First-principles data

RuIr2ZnGa2Ge2 (space group Pnna) / HSE06 hybrid DFT / calculated energy gap 0.52 eV
Mo₄TiMgCs₂O₁₆ (space group P-1, #2) / r2SCAN meta-GGA / calculated energy gap 2.85 eV
spinel ZFO (space group Fd-3m, #227) / HSE06, on the structure from r2SCAN+U, of the electrons alone, at long wavelengths / real part of the refractive index 2.180 / birefringence 0.000; vs experimental value: refractive index = 2.36 (franklinite, at 671 nm, approximate, Li light, natural mineral)
α-tin monoselenide, (111) surface / r2SCAN+rVV10 / E_surf 0.41 J/m²